DFT results

Compound & Symmetry & Theory & Real part ε1 of the complex permittivity for 633 nm light & Absorptive part ε2 of the complex permittivity for 633 nm light \\
\hline
Y₃HfAl₈ & P3m1, #156 & r2SCAN meta-GGA & 4.7 & 28 \\
FeAl₃Si₂ & I4cm, #108 & r2SCAN meta-GGA & 19 & 33 \\
Ti₄NbN₂ & R-3m, #166 & r2SCAN meta-GGA & 0.49 & 19 \\
YPtSn2 & P4/nmm & r2SCAN meta-GGA & 3.9 & 19 \\
ScCu3Si2 & Immm & r2SCAN meta-GGA & 4.8 & 25 \\
Mg₄IrPdGe₂ & P-6m2, #187 & r2SCAN meta-GGA & 2.5 & 21 \\
LaSc₂NiIr₂Sn₃ & Amm2, #38 & r2SCAN meta-GGA & 5.2 & 20 \\
CaPt₄Bi & F-43m, #216 & r2SCAN meta-GGA & -8.3 & 18 \\
AgIn₂Ga & Amm2, #38 & r2SCAN meta-GGA & -27 & 19 \\
RuI₂Cl & Amm2, #38 & r2SCAN+rVV10 & 6.7 & 5.4 \\
CaY₅S₆ & C2/m, #12 & r2SCAN meta-GGA & -5.8 & 1.4 \\
LaMg₁₄Al & P-6m2, #187 & r2SCAN meta-GGA & -26 & 19 \\
ScFeNiAl & F-43m, #216 & r2SCAN meta-GGA & -3.3 & 15 \\
Ca₂Cu₃Ga₅ & P-4m2, #115 & r2SCAN meta-GGA & -8.5 & 25 \\
Ba₂Pd₂Cu & C2/c, #15 & r2SCAN meta-GGA & 1.4 & 14 \\
Y₄RhIr₃ & P4/mmm, #123 & r2SCAN meta-GGA & -8.6 & 10 \\